r2SCAN run on half-Heusler MgAuSn (100) surface, outermost layer a half-occupied layer of Au, subsurface MgSn finished: outward shift δz of outer Au atoms with respect to mid-slab = -0.47 angstrom